Crystal, Case, Functional, Remark, Result
bare amorphous HfO2, "surface O atom (bonded to H and 2 Hf; 0.5 Å below the adsorbate-free surface's top heavy atom) beside reacted HBr (split into Br (on Hf) and H (on O)), coverage 0.84 per nm²", r2SCAN on r2SCAN+rVV10 geometries, "one small patch, and a learned potential made the glass; other products may be lower", "ground-state QTAIM charge of O -1.33 e; final-state partial charge on O from Bader analysis, including the charge of the core hole -0.81 e"
(101)-oriented α-cristobalite SiO2 with a single-silanol surface concentration of 4.9 × 10¹⁴ cm⁻², "surface O atom (bonded to Si, and to Hf of the adsorbate; 0.3 Å below the adsorbate-free surface's top heavy atom) beside the adsorbed product of the step O-Hf(NEtMe)3* + H2S → O-Hf(NEtMe)2(SH)* + HNEtMe (earlier: Hf(NEtMe)4 binds at O-H and loses NEtMe as HNEtMe), at a coverage of 0.61/nm²", PBEsol ΔSCF on r2SCAN+rVV10 geometries, "its lab check passed, but had no case like this; the product may have lower forms", "O 1s binding energy (referenced to the vacuum level of the adsorbate-free surface, calibrated to one measured line) 536.41 eV; O 1s chemical shift referenced to the substrate's own O 1s line -1.53 eV"